O interstitial near the m-HfO₂(001)/a-SiO₂ interface, 2.3 Å into the monoclinic HfO2 from interface 2, bonded to 3 Hf at charge 0, bonded to 3 Hf at charge -2 by HISS (remark: one site in one model; the defect moves or rebonds away from this site; its depth differs with its charge; the same calculation in HSE06 missed its lab check) => thermodynamic transition level ε(0/-2) referenced to the valence band maximum of monoclinic HfO₂ 2.68 eV